Calculated properties

We ran HSE06 on r2SCAN+rVV10 geometries on polar orthorhombic (Pca21) Hf0.5Zr0.5O2 with Er on 6.25% of the cation sites and compensating vacancies on 1.56% of the O sites ((001) film at +2% biaxial strain, one quasi-random Hf15Zr15Er2O63 cell, uniform polarization reversal with oxygen crossing the cation planes, through Pbcm) (remark: not checked against measurements) and found that its energy barrier for polarization reversal is 189.4 meV per formula unit.